Calculated properties

Calculations on the Ta_Hf-Y_Hf complex in HZO (space group Pc, No. 7) (polar orthorhombic phase, Hf and Zr in alternate (001) planes, charge +1, spin 1/2, about C1 symmetry, nucleus: O with 2 Hf at 2.06 to 2.11 Å and 1 Zr at 2.18 Å, 2.71 Å from the atom with the most spin) with DD-PBE0 on HSE06 geometries (remark: a lower, rearranged state exists) yield a ¹⁷O isotropic hyperfine coupling constant of -6.08 MHz, an anisotropic ¹⁷O hyperfine coupling constant b (A∥ = a + 2b) of -7.85 MHz, a quadrupolar coupling constant χ of oxygen-17 of 0.86 MHz and a Voronoi atomic spin population ρ of 0.045 electrons.
With r2SCAN+rVV10, we obtain for polar o-ZrO2 with 12.5% of the cations replaced by Ce (clamped to the polar phase's (001) plane at -2% biaxial strain, in its own lowest orientation, one quasi-random Zr28Ce4O64 cell) a cell volume per cation of 34.73 Å³ and a mean biaxial stress (tension positive) of -1.5 GPa.
With PBEsol on HSE06 geometries, we obtain for the F_O-F_O complex in monoclinic zirconia (charge +1, spin 1/2, on the O site with 3 Zr at a mean 2.09 Å and the O site with 3 Zr at a mean 2.09 Å, about C1 symmetry, nucleus: Zr with 5 O at 2.11 to 2.20 Å and 2 F at 2.21 Å, with the most spin) (remark: hardly checked against measurements for such a metal; the orbital term is left out, and may be large; the isotropic part lacks core polarization) a ⁹¹Zr anisotropic hyperfine coupling constant b (A∥ = a + 2b) of -11.1 MHz.
With transition-state theory with Eckart tunneling on ωB97M-V//ωB97X-D3(BJ), we obtain for the gas-phase reaction IrClF5 + HCl → IrCl2F4 + HF (remark: this method missed its lab check on rates; one step's saddle wasn't found in DFT; strong spin-orbit coupling is left out) a log10 of the reaction efficiency k/k_coll at 100 °C in the high-pressure limit of -10.2, a log10 of the reaction efficiency k/k_coll at 200 °C in the high-pressure limit of -8.6, a log10 of the reaction efficiency k/k_coll at 300 °C in the high-pressure limit of -7.6 and a log10 of the reaction efficiency k/k_coll at 400 °C in the high-pressure limit of -6.9.
Calculations on a Ru_i center in aluminum nitride (charge +2) with r²SCAN yield an interatomic separation r(Ru-N) for the 3 N atoms closest to Ru of 2.15 Å, a longitudinal force constant Φ_L(Ru–N) for the 3 N atoms nearest to Ru of 10.9 eV/Å², a ruthenium–nitrogen separation for the 4th to 6th closest neighbouring nitrogen atoms of 2.20 Å, a bond-stretching force constant k between Ru and its 4th through 6th closest N atoms of 7.3 eV/Å², an interatomic separation r(Ru-Al) for the 3 Al atoms closest to Ru of 2.23 Å and a longitudinal force constant Φ_L(Ru–Al) for the 3 Al atoms nearest to Ru of 14.5 eV/Å².
With GGA-PBEsol, we obtain for the band of the Au-Si stretch of Si bonded to Au and three C (mixed with the skeletal bend at Si bonded to Au and three C; one mode per cell) at the reacting site after the step SiMe3(NMe2) → SiMe3* + NMe2* on pristine Au(111) slab (1.2 nm² cell) (remark: the real surface's full reconstruction is left out; the product may have lower forms) a mean length of the bonds involved in the stretch of 2.411 Å.
Calculations on the band of the torsion of OH bonded to Si (mixed with the Mo-Cl stretch of Cl bonded to Mo; the lower in wavenumber of 2 such; one mode per cell) at the reacting site after the step O-H* + MoO2Cl2 → O-MoO2Cl* + HCl on Si(111) with a full monolayer of OH groups in on-top sites (1.2 nm² cell) with r2SCAN+rVV10 (remark: not checked against measurements; an idealized termination; the product may have lower forms) yield a per-cell infrared absorption intensity for light polarized normal to the surface of 7.6 km/mol.
Calculations on the Sn_Hf-H_i complex in monoclinic hafnium oxide (net spin 1 μB at charge 0 and 0 μB at charge -1, in a metastable form at charge 0) with HSE06 (remark: one charge is never the lowest (negative U); it has rearranged away from the named sites; one vibration describes it poorly; the host also self-traps holes; such barriers missed their lab check, and real ones can be far lower) yield a height of the crossing point above the initial-state minimum in the configuration coordinate diagram, hole capture at q = -1 of 0.30 eV and an E_b (Marcus), hole capture, q = -1 of 0.11 eV.
With r²SCAN, we obtain for vacancy-compensated Tb-doped Pca2₁ ZrO2, Tb on 12.5% of cation sites and vacancies on 3.12% of O sites (stress-free, one quasi-random Zr28Tb4O62 cell) (remark: not checked against measurements; a more distorted form of the stress-free polar phase is lower) a lattice constant a of 5.305 Å, a cell length b of 5.118 Å and a lattice parameter c of 5.174 Å.
With rev-vdW-DF2//r2SCAN+rVV10, we obtain for the ligand transfer F* + AlCl(CH3)2 → CH3* + AlFCl(CH3), which hands CH3 to a top Al atom (originally bonded to 2 O and 2 F; already with 2 CH3 in place of as many F) on fluorinated α-Al2O3(0001), with 10.2 F per nm² (1.37 nm² cell) (remark: r2SCAN+rVV10 missed its lab check on barriers; a lower path may exist; other bonds change too; the barrier may be largely the molecule's release from another site; the product has a lower form; the starting surface has a lower form) an overall energy barrier, desorption included (largest energy rise from any state to any later state) of 4.58 eV.
Calculations on a Zn atom (bonded to 3 O; to 4 O without the defect; 1.67 Å from the defect) at an O vacancy (charge 0; the missing O was bonded to 4 Zn; nearest metals Zn at 1.7 Å, Zn at 1.7 Å, Zn at 1.8 Å, Zn at 2.4 Å and Zn at 3.2 Å) in amorphous In-Zn-O with In:Zn = 1:5 with r²SCAN (remark: not checked against measurements; a learned potential made the glass; with the core hole its sign may differ) yield an initial-state chemical shift of the Zn 1s binding energy from its mean in the defect-free film of 0.74 eV and an initial-state ΔBE(Zn 1s) vs. the same atom without the defect of 0.64 eV.
Calculations on Sc3OsC4 (space group Immm, No. 71) with r²SCAN (remark: not checked against measurements; the lattice has imaginary phonons at 295 K in one or more functionals) yield a ballistic-limit conductance per cross-sectional area, current crossing the (001) plane of 0.172 ×10¹⁵ S/m², a ballistic-limit conductance per cross-sectional area, current crossing the (100) plane of 0.302 ×10¹⁵ S/m², a ballistic-limit conductance per cross-sectional area, current crossing the (010) plane of 0.659 ×10¹⁵ S/m², a ballistic-limit conductance per cross-sectional area, current crossing the (110) plane of 0.464 ×10¹⁵ S/m², a ballistic-limit conductance per cross-sectional area, current crossing the (101) plane of 0.297 ×10¹⁵ S/m² and a ballistic-limit conductance per cross-sectional area, current crossing the (011) plane of 0.624 ×10¹⁵ S/m².
Calculations on the band of the Si-O stretch of OH bonded to Si (mixed with the bend of OH bonded to Si; motion of the slab's own bonds; the higher in wavenumber of 2 such; one mode per cell) at the reacting site after the step O-H* + SiMe3(OEt) → O-SiMe2(OEt)* + CH4 on amorphous SiO2 surface model (OH coverage = 4.1 nm⁻²) (1.5 nm² cell) with rev-vdW-DF2 (remark: such values missed their lab check in r2SCAN+rVV10; one small patch, and a learned potential made the glass; the product may have lower forms) yield a harmonic frequency ω of 975 1/cm.
With transition-state theory with Eckart tunneling on CCSD(T)//ωB97X-D3(BJ), we obtain for the gas-phase protolysis NiCl2 + HBr → NiBrCl + HCl (remark: the same calculation in ωB97M-V missed its lab check on rates; a large T1 diagnostic; overstated, as the saddle lies below the reactants; its basis overbinds saddles with such heavy atoms, so the barrier is probably too low) a log₁₀ of the rate coefficient in cm³ molecule⁻¹ s⁻¹ at 100 °C in the high-pressure limit of -10.2, a log₁₀ of the rate coefficient in cm³ molecule⁻¹ s⁻¹ at 200 °C in the high-pressure limit of -10.5, a log₁₀ of the rate coefficient in cm³ molecule⁻¹ s⁻¹ at 300 °C in the high-pressure limit of -10.6 and a log₁₀ of the rate coefficient in cm³ molecule⁻¹ s⁻¹ at 400 °C in the high-pressure limit of -10.7.
With HSE06 ΔSCF, we obtain for a Zn atom (bonded to 4 O at 1.90 to 2.09 Å; 3.2 Å from the defect's centre; 1.8 Å into the amorphous InGaZnO4 from the interface) at an O vacancy with added F (charge +1; 4.0 Å into the amorphous InGaZnO4 from the interface) in a stack of a-SiO2/a-InGaZnO4 stack (model 2) (remark: atoms' shifts narrowly missed their lab check; one small model of the interface; includes a wider rearrangement of the stack; atoms move off their sites) a Zn 2p core-electron binding energy shift (ΔCEBE), zeroed at the interior average of the amorphous InGaZnO4 film without the defect of 0.48 eV.
With CCSD(T)//ωB97X-D3(BJ), we obtain for the gas-phase ion-pair formation e⁻ + GaMe3(SMe2) → GaMe2(SMe2)⁺ + CH3⁻ + e⁻ (remark: not checked against measurements) a thermochemical threshold at 0 K of 8.21 eV.
With HSE06 on r2SCAN geometries, we obtain for an O atom (bonded to 1 In, 1 Ga and 2 Zn; 2.62 Å from the defect) at interstitial H (charge -1; as H on metal; nearest metals Zn at 1.6 Å, Zn at 1.7 Å, Zn at 2.8 Å, Zn at 2.8 Å and Ga at 3.0 Å) in amorphous oxide with a metal composition of In:Ga:Zn = 2:1:3 (remark: such values missed their lab check; a learned potential made the glass; usually not the lowest form at this charge) a ¹⁷O NMR quadrupolar coupling parameter C_Q of 2.01 MHz.
Calculations on B-site Cu in boron nitride (BN) (space group F-43m, No. 216) (charge +1, spin 3/2, about Td symmetry, nucleus: N with 4 B at 1.55 to 1.57 Å, 3.97 Å from the atom with the most spin, mean of 12 alike) with HSE06 yield a net p-electron spin within the atom's projector augmented-wave sphere of 0.029 electrons.
Calculations on AlN in the NaCl (B1) structure containing 25% magnesium and 25% hafnium on the metal sites (stress-free, one quasi-random Al24Mg12Hf12N48 cell) with GGA-PBEsol (remark: not checked against measurements) yield a lattice constant a of 4.274 Å.
Calculations on vacancy-mediated migration of K in copper dialuminide (space group I4/mcm, No. 140) (on Al's site, paired with a vacancy of Al) with optB86b-vdW on r2SCAN geometries (remark: not checked against measurements) yield a binding energy of the solute–vacancy pair (positive values mean binding) of 1.39 eV.
Calculations on the gas-phase dissociative electron attachment e⁻ + NbCl5(NHMe2) → NbCl4(NHMe2)⁻ + Cl with PBE0-D3(BJ)//ωB97X-D3(BJ) (remark: not checked against measurements) yield a thermochemical threshold at 0 K of 0.71 eV.
With harmonic transition-state theory on rev-vdW-DF2, we obtain for the reaction MoO2F2* → MoO2F* + F* on Mo(110) precovered with 14.3 Al per nm² (1.12 nm² cell) (remark: this method missed its lab check on clean surfaces' barriers; may be too fast, as any rise to the separated fragments isn't counted) a reactive sticking coefficient at 300 °C (log10) of 0.0.
With r²SCAN, we obtain for an O atom (bonded to 3 In; to 4 In without the defect; 3.20 Å from the defect) at an O vacancy with one H 2.3 Å away (charge -1; as H on metal; the missing O was bonded to 1 In and 2 Zn; the metals nearest to the vacant site are Zn at 1.5 Å, Zn at 1.6 Å, In at 1.8 Å, In at 3.0 Å and In at 3.7 Å) in amorphous In-Zn oxide (In:Zn = 5:1) (remark: such values missed their lab check; a learned potential made the glass; it may ionize in a larger cell; metals trap two of the electrons, and in HSE06 such forms are almost never as stable as charge +1) a ¹⁷O NMR quadrupolar coupling parameter C_Q of 4.49 MHz and a η_Q of 0.46.
With LC-ωPBE-D3(BJ)/SMD//B3LYP-D4, we obtain for the aqueous-phase Si–O bond cleavage of Si(NH2)2(OH)–OSiH3 (silicon oxynitride cluster) by F⁻ in the presence of NH4⁺ (3 further explicit waters, etchant at 1 mol/L, its parts already together, associative path) (remark: this method missed its lab check) a G(reactant complex) − G(separated reactants) at 25 °C of 19.3 kJ/mol, a first transition-state free energy with respect to infinitely separated reactants (silicon–oxygen bond formation and hydrogen transfer, 25 °C) of 61.6 kJ/mol, a Gibbs free energy of the first intermediate (adduct) relative to the separated reactants at 25 °C of 1.6 kJ/mol, a Gibbs free energy change from the isolated reactants to the second transition state (hydrogen transfer) at 25 °C of 28.5 kJ/mol, a Gibbs free energy of the second intermediate (adduct) relative to the separated reactants at 25 °C of -6.5 kJ/mol and a Gibbs energy ΔG of transition state 3 (silicon–fluorine bond formation) at 25 °C with respect to the reactants at infinite separation of 26.5 kJ/mol.
Calculations on the gas-phase reaction Hf(CH3O)(MeCp)2(CH3) + cyclo[OSiH2OSiH2OSiH2] → Hf(OSiH2OSiH2OSiH2OCH3)(MeCp)2(CH3) (second reactant: a molecular model of a siloxane ring of three Si; surface modeled: silica) with ωB97X-D3(BJ) yield an activation entropy ΔS‡ at 298 K and 1 bar for the singlet pathway from isolated reactants of -237.8 J/(mol K) and a ZPE contribution to ΔH‡ relative to the separated reactants on the singlet surface of 15.8 kJ/mol.
With r²SCAN, we obtain for the Cd_Ga-F_N complex in gallium nitride (charge -1) (remark: such values missed their lab check, which had only other elements) a Ga 2p binding energy shift relative to defect-free bulk in the initial-state approximation (single atom 3.5 Å from the defect centre) of -0.25 eV, a Ga 2p binding energy shift relative to defect-free bulk in the initial-state approximation (single atom 3.7 Å from the defect centre) of -0.51 eV and a Ga 2p binding energy shift relative to defect-free bulk in the initial-state approximation (single atom 4.2 Å from the defect centre) of -0.54 eV.
With harmonic transition-state theory on optB88-vdW//rev-vdW-DF2, we obtain for the reaction Al(dmap)(CH3)2* → Al(dmap)(CH3)* + CH3* on Al-terminated NiAl(100) (dmap: 1-dimethylamino-2-propoxide) (remark: the same calculation in rev-vdW-DF2 missed its lab check on barriers; no saddle, as the path falls straight to the products) a 200 °C forward rate constant, log10(k/s⁻¹) of 12.7, a 300 °C forward rate constant, log10(k/s⁻¹) of 12.7, a 400 °C forward rate constant, log10(k/s⁻¹) of 12.7, a log10(k_rev/s⁻¹) at 300 °C, per site at unit coverages of 7.1 and a reactive sticking coefficient at 300 °C (log10) of 0.0.
With r2SCAN on HSE06 geometries, we obtain for the Al_Si-P_Si complex in disilicon dinitride oxide (space group Cmc2_1, No. 36) (charge -1, spin 1/2, about C1 symmetry, nucleus: P with 1 O at 1.61 Å and 3 N at 1.71 to 1.89 Å, part of the defect and with the most spin) (remark: this charge is never the stable one; the isotropic part lacks core polarization) an isotropic ³¹P hyperfine coupling constant of 2834 MHz and an anisotropic part of the ³¹P hyperfine tensor, (A∥ − a_iso)/2 of 116 MHz.
With PBEsol on r2SCAN+rVV10 geometries, we obtain for a shorted capacitor of wurtzite Zn0.67Mg0.33O (0001) between C-ended TiC(111) electrodes (8 cation planes thick, ordered alloy with zigzag chains of the rarer cation, rock-salt TiC strained to fit the film, single domain) (remark: the same calculation in r2SCAN+rVV10 missed its lab check; the electrode is strained by up to 6.1%; an electrode reconstructed; an interface reacted; a band edge may be pinned at the Fermi level; includes any change in the interface's bonding) a Φ_n(P away from electrode) − Φ_n(P toward electrode) of 1.08 eV.
Calculations on a single Zn adatom at a close-packed step of Al(100) with r2SCAN+rVV10 (remark: this method missed its lab check on barriers) yield a migration barrier on the upper terrace, by hopping of 0.716 eV, an activation energy for adatom hopping along the foot of the step of 0.415 eV, an interlayer hopping barrier E_a, upper step edge → lower terrace of 0.789 eV, an Ehrlich–Schwöbel barrier via hopping (saddle-point energy at the step minus that on the terrace) of 0.059 eV, a push-out barrier for step descent, from the upper edge of 0.609 eV and an ES barrier for descent by exchange, E_saddle(step) − E_saddle(terrace) of -0.121 eV.
Calculations on a Cl atom (bonded to 3 Nb of the surface) of the adsorbed product of the step MoCl5 → MoCl4* + Cl* on bare Nb(110) (coverage 0.81 per nm²) with RPBE ΔSCF on r2SCAN+rVV10 geometries (remark: its lab check passed, but had no case like this; the product may have lower forms) yield a binding energy of the Cl 2p3/2 photoemission line (zero at the Fermi level, calibrated using one measured line) of 199.55 eV.
Calculations on an excess Ca atom in non-crystalline TiO2 (charge +2, Fermi level at mid-gap, mean over cells' lowest sites) with r²SCAN (remark: not checked against measurements; a learned potential made the glass) yield an E_sol (ref. bulk Ca) of -6.75 eV and a solution energy (atomic Ca reference) of -8.86 eV.